Crystal & Space group & Functional & Static relative permittivity & experiment \\
\hline
NiWO4 & P2/c & PBE+U & 16.1 & static permittivity = 19.7 (298 K, eps33, at 5-500 kHz) \\